At the HSE06+D3(BJ) level, As_Se (next to 3 Mo) in trigonal WMoS2Se2 in P3m1 (1/8 substitution) (remark: doubtful: it includes the strain energy of another functional's geometry) shows a ΔE_sub of 1.68 eV. According to r2SCAN, Hf substituting for Ag in AgAlTe2 in I-42d (1 in 10) (remark: doubtful) has a ΔE_sub of 2.44 eV. At the PET-MAD-S 1.6 (machine-learned potential) level, Pt_Ru in tetragonal Nb4VRu in P4/mmm (1/4 substitution) shows a ΔE_sub of -0.29 eV. At the PET-MAD-S 1.6 (machine-learned potential) level, Br_Cl in tetragonal Cs2SnCl2At2 in I4/mmm (1/10 substitution) shows a ΔE_sub of 0.33 eV. At the PBEsol level, substitutional rubidium on the potassium site in KYRuH6 (potassium yttrium ruthenium hydride) in F-43m (1 in 8) shows a ΔE_sub of 0.87 eV. At the HSE06 level, Ca_Zn in kesterite copper zinc germanium sulfide in I-4 (1/5 substitution) shows a ΔE_sub of -1.69 eV. At the r2SCAN+D3(BJ)-ATM level, Na_Rb in triclinic RbCN5O2 in P1 (1/4 substitution) (remark: doubtful: it includes the strain energy of another functional's geometry) shows a ΔE_sub of 0.75 eV. At the HSE06 level, Cu substituting for Zn in BeZnS2 in Pna21 (1 in 8) shows a ΔE_sub of 2.00 eV. According to LDA, a rhenium dopant on a tin site in 4H-stannic sulfide in P63mc (1 in 8) (remark: doubtful: it includes the strain energy of another functional's geometry) has a ΔE_sub of 0.58 eV. At the N12 level, Fe_Co (next to 6 Al, 2 Co and 4 Ta) in tetragonal Ta2Co3Al3 in P-4m2 (1/12 substitution) (remark: doubtful: it includes the strain energy of another functional's geometry) shows a ΔE_sub of 0.19 eV. According to r2SCAN, Cl_Te in monoclinic CoTeBr in Cm (1/12 substitution) (remark: doubtful: it includes the strain energy of another functional's geometry) has a ΔE_sub of -0.60 eV. At the HSE06 level, Y_Zr in rock-salt zirconium nitride (1/16 substitution) (remark: doubtful) shows a ΔE_sub of 0.09 eV. At the r2SCAN level, As substituting for S (site 2 of 3) in BeZn5S3Se3 in Cm (1 in 9) shows a ΔE_sub of 2.62 eV. At the HSE06 level, Ge_Ga in tetragonal Ni2GaO4 in I4_1/amd (1/4 substitution) (remark: doubtful: it includes the strain energy of another functional's geometry) shows a ΔE_sub of -0.98 eV. At the MACE-MPA-0 (machine-learned potential) level, Tl_Ga in trigonal Co2Ga2Ge in P-3m1 (1/12 substitution) shows a ΔE_sub of 1.61 eV. According to MS0, Pd_Cd in chalcopyrite cadmium silicon arsenide (1/10 substitution) (remark: doubtful: it includes the strain energy of another functional's geometry) has a ΔE_sub of 0.56 eV. At the r2SCAN level, Fe_Cu (14-fold site) in monoclinic WRuCu2Al6 in C2 (1/6 substitution) shows a ΔE_sub of 0.28 eV. At the WC level, Ag_Cu (site 1 of 3) in rhombohedral Ca3Cu4 in R-3 (1/16 substitution) (remark: doubtful: it includes the strain energy of another functional's geometry) shows a ΔE_sub of -0.45 eV. At the BEEF-vdW level, Ga_Cu (site 1 of 2) in tetragonal CZTS in I-4 (1/10 substitution) shows a ΔE_sub of 0.68 eV. According to HSE06, Si_Al in monoclinic In3Al2P5 in C2/m (1/6 substitution) (remark: doubtful: it includes the strain energy of another functional's geometry) has a ΔE_sub of 0.28 eV. At the PBEsol level, W_Si in trigonal tantalum disilicide in P3_112 (1/18 substitution) shows a ΔE_sub of 2.65 eV. At the HSE06 level, Se_Cl (site 2 of 3) in triclinic La4InCl5 in P-1 (1/20 substitution) shows a ΔE_sub of -0.73 eV. At the r2SCAN level, Ti_Mn in Cu2Sb-type manganese aluminum germanide in P4/nmm (1/8 substitution) shows a ΔE_sub of -0.53 eV. At the PBEsol level, Zn_Al in rhombohedral BaCaCuAl in R3m (1/7 substitution) shows a ΔE_sub of 0.01 eV. At the HSE06 level, Ge_Ga (site 3 of 3) in monoclinic Ga3Al3P4As2 in Cm (1/9 substitution) (remark: doubtful: it includes the strain energy of another functional's geometry) shows a ΔE_sub of 1.90 eV. According to r2SCAN+D3(BJ)-ATM, a vanadium atom occupying a niobium lattice site in tetragonal Sr3Nb2O7 in I4/mmm (1/4 substitution) has a ΔE_sub of -0.88 eV. According to PBEsol, Sr_La (next to 8 Ge and 4 Pt) in orthorhombic La2PtGe3 in Pmm2 (1/8 substitution) has a ΔE_sub of 0.73 eV. At the HSE06 level, Cl_S (site 3 of 4) in triclinic LiMoS2 in P-1 (1/24 substitution) shows a ΔE_sub of 1.30 eV. According to HSE06, a vanadium atom occupying a titanium lattice site (site 4 of 4) in Magnéli phase tetratitanium heptoxide (1/16 substitution) (remark: doubtful: the cell isn't fully relaxed) has a ΔE_sub of -0.04 eV. At the PBEsol level, Au substituting for Pb (site 1 of 2) in Pb2ZrNbO6 in R3m (1 in 8) (remark: doubtful) shows a ΔE_sub of -0.04 eV. According to r2SCAN, Zr_Mg (site 1 of 2) in trigonal magnesium orthosilicate in P-3m1 (1/8 substitution) has a ΔE_sub of 2.35 eV. At the MACE-MPA-0 (machine-learned potential) level, Ga substituting for Pb in K2Pb2O3 in I213 (1 in 8) shows a ΔE_sub of -0.87 eV.